## triclinic C12H7BrN2O2S [P-1]
r²SCAN+rVV10 results
bulk elastic modulus: 13 GPa

## orthorhombic intermetallic Sc6Ni5Pd [Cmmm]
r2SCAN meta-GGA results
ε_1 at 633 nm: -1.4
absorptive part ε_2 of the complex permittivity for 633 nm light: 6.9

## TlScIn2Cl6 [R-3]
r²SCAN+rVV10 results
Cl quadrupolar coupling magnitude: 7.64 MHz
highest ν_NQR(Cl): 4.40 MHz

## cubic cesium europium chloride [Pm-3m]
r²SCAN+rVV10 results
J_s: 0.47 T

## hexagonal intermetallic Dy2Zn17 [P6_3/mmc]
r2SCAN meta-GGA results
5d orbital population per Dy atom (occupied states): 3.2
band center ε_5d − E_F of occupied Dy states: -2.17 eV
3d orbital population per Zn atom (occupied states): 10
band center ε_3d − E_F of occupied Zn states: -7.79 eV

## rhombohedral Li2SrVCl6 (lithium strontium vanadium chloride) [R3]
r²SCAN+U results
electron density-of-states effective mass: 11 mₑ
300 K effective density of conduction-band states N_C: 9.5e+20 cm⁻³
energy of the next same-spin conduction band above the lowest conduction band: 0.00 eV
energy separation to the opposite-spin conduction band minimum: 0.87 eV
hole mass: 16 mₑ
hole density-of-states effective mass: 15 mₑ

## orthorhombic HgH2SCl2 [Cmc2_1]
HSE06 hybrid DFT results
calculated E_g: 3.6 eV

## orthorhombic RbMnP3O9 [Pnma]
r²SCAN+U results
Bader volume averaged over Rb sites: 26.3 Å^3
Bader volume averaged over Mn sites: 10.0 Å^3
Bader volume averaged over P sites: 3.0 Å^3
Bader volume averaged over O sites: 16.9 Å^3

## orthorhombic Y2ZnTe (yttrium zinc telluride) [Cmcm]
r²SCAN+rVV10 results
C11: 89.5 GPa
C12: 45.1 GPa
C13: 62.6 GPa
C22: 99.0 GPa
C23: 40.2 GPa
C33: 101 GPa

## rhombohedral CsPuBr6 (cesium plutonium bromide) [R-3m]
r²SCAN+U results
largest sphere-integrated spin magnetic moment: 3.72 Bohr magnetons

## SrBiF5 [C2/c]
r2SCAN meta-GGA results
mean Bader charge on strontium atoms: 1.75 e
mean Bader charge on bismuth atoms: 2.27 e
mean Bader charge on fluorine atoms: -0.80 e

## tetragonal YNi2Ge3 (yttrium nickel germanide) [I4/mmm]
r2SCAN meta-GGA results
bulk resistivity times mean free path along the axis where the product is largest: 20.8 ×10⁻¹⁶ Ω m²

## monoclinic K3ScSb2Se6 [C2/m]
r²SCAN+rVV10 results
calculated E_g: 1.5 eV

## triclinic MgAl2Te3Se [P1]
r²SCAN+rVV10 results
bulk modulus: 33.2 GPa

## Mn6(PO4)4·H2O [Cc]
HSE06 hybrid DFT results
max abs(m) in Mn atomic spheres: 4.29 Bohr magnetons

## TaNb14Ru [P4/mmm]
r2SCAN meta-GGA results
mean Bader charge on tantalum atoms: -0.18 e
mean Bader charge on niobium atoms: 0.12 e
mean Bader charge on ruthenium atoms: -1.45 e